DFT results

| Crystal | Symmetry | Case | Functional | Remark | Result | experiment |
|---|---|---|---|---|---|---|
| Sr₂CaPd₃Sb₄ | P-4m2, no. 115 | - | r²SCAN+SOC | - | electronic DOS in a window of about ±0.4 eV centered on the Fermi energy 0.405 states/eV per atom | - |
| Mg₄Hf₂Zr₂Cu₃AgIn₄ | Cmm2, no. 35 | - | BEEF-vdW | doubtful | electronic DOS in a window of about ±0.4 eV centered on the Fermi energy 0.501 states/eV per atom | - |
| AgNCO | P2₁/m, no. 11 | H(O), sublattice concentration 1/8 | r²SCAN+D3(BJ) | - | total spin moment per cell 1 μB; largest atomic spin magnetic moment 0.140 μB | - |
| MoRu₁₀Co | R-3, no. 148 | Ir(Co), sublattice concentration 1/4 | AM05 | doubtful: it includes the strain energy of another functional's geometry | energy of substitution -0.5 eV | - |
| RhCo | C2/m, no. 12 | - | DFT-r2SCAN | - | magnetization M 1.4 μB/atom | - |
| CaB2H8 | P42/m | Al substituting for B, 1 in 8 | DD-RSH-CAM | - | calculated largest energy gap near the Fermi level 7.851 eV; calculated occupied-unoccupied gap 7.851 eV | - |
| Ga₃PAs₂ | C222₁, no. 20 | (110) surface plane, film thickness 5.3 Å | DFT-r2SCAN | doubtful: the cells may differ in a second way, such as a distortion that only some of them made, so their differences needn't come from the stated change | calculated lowest direct bandgap 1.671 eV | - |
| Ti3Ir2NiInAl2 | Amm2 | neutral Al-on-Ir antisite, 27-atom cell, from the pure elements | DFT-HSE06 | doubtful: it includes the strain energy of another functional's geometry | defect formation energy 2.1 eV | - |
| NbPdSi | Pnma, no. 62 | (110) surface plane, film thickness 4.9 Å | DFT-r2SCAN | - | work function φ 4.5 eV | - |
| ordered Hf₀.₅Zr₀.₅STe | P2/m, no. 10 | isolated sheet, 1 monolayer | r²SCAN+rVV10 | - | calculated energy band gap 0.0 eV | - |
| Heusler Co₂MnGa | - | Pt(Co), sublattice concentration 1/16 | DFT-r2SCAN | - | energy of substitution -1.1 eV | - |
| Mg2SiO4 | Fddd | (001) surface, 5.4 Å film | HISS | - | calculated energy band gap 5.9 eV | bulk Mg2SiO4 (forsterite, Pnma): band gap 7.8 eV |
| Ag₂Ga₃Sn₃ | C222, no. 21 | - | AM05 | doubtful: it includes the strain energy of another functional's geometry | formation energy from the elements 0.1 eV/atom | - |
| baria | P6₃/mmc, no. 194 | (10-10) surface plane, film thickness 7.8 Å | vdW-DF2 | - | E_vac − E_CBM 2.0 eV | BaO (Fm-3m): electron affinity 1.3 eV |
| ordered ZnS₀.₄Te₀.₆ | I-4m2, no. 119 | (100) surface plane, film thickness 6.2 Å | DFT-r2SCAN | doubtful: the cells may differ in a second way, such as a distortion that only some of them made, so their differences needn't come from the stated change | specific surface energy 0.4 J m⁻² | - |
| HfZr₂Rh₃ | - | (001) surface slab, thickness t ≈ 15 Å (ordered-cell indices), Co substitution at the outermost Rh sites | DFT-HSE06 | - | work function φ 3.9 eV | - |